DFT results

formula  space group  case  experiment  functional  remark  result
Cr3Fe7Ni2Pd2  P4mm  -  -  PBEsol  doubtful  ρ 9.140 g/cm³; average distance from each atom to its closest neighbor 2.478 Å; cell parameter a 2.530 Å; cell parameter along the c axis 24.90 Å; mean distance d_avg of the 12 nearest atoms from the Cr site 2.489 Å
ScRhH6  R-3m  -  -  PET-OMat-S (machine-learned potential)  -  lowest zone-centre optic mode frequency (negative when imaginary) -100.1 cm⁻¹
Sc4SbS2  Cmcm  (001) plane strained biaxially by -1.5%  -  r2SCAN  -  longest Sb–X distance (X = first-shell neighbor) 2.944 Å; ε_⊥ (normal to the (001) plane) 1.366 %
MgZn4SeTe4  R3m  -  -  PBEsol  -  volume 28 A^3/atom
HfSnS2Te2  P-3m1  -  -  LDA (VWN)  -  mean density of states in a window of roughly ±0.2 eV centred on E_F 0.213 states/eV per atom
C22H17N  C2  -  -  HSE06+D3  -  calculated E_g 3.7 eV
C4H12Br4FeP  F-43m  -  -  r2SCAN+D3(BJ)  -  ΔH_f -0.5 eV per atom
ScCoBC  Pm  Pm chemical order, 33% hetero-pairs  -  MACE-MPA-0 (machine-learned potential)  -  volume 11 A^3/atom
Mn3Ge  I4/mmm  -  ordered moment = 1.9 μB (D0_22, for Mn, 298 K, composition Mn3.4Ge, site II)  LDA (VWN)  -  mean density of states in a window of roughly ±0.2 eV centred on E_F 0.739 states/eV per atom; ⟨v_F⟩ 2.419 10⁵ m/s; degree of spin polarisation around E_F -42.04 %; highest spin moment of any atom 2.397 μ_B
Sr3MoO6  C2/m  at p = 5 GPa  -  CAM-B3LYP  -  calculated min. direct gap 7.074 eV; median energy of optical transitions 12.80 eV
MnNi3S4  P-43m  -  -  HSE06  doubtful: it includes the strain energy of another functional's geometry  ΔH_f -0.2 eV per atom
C6H8O5  P2/c  -  -  HSE06+D3  -  calculated min. direct gap 4.303 eV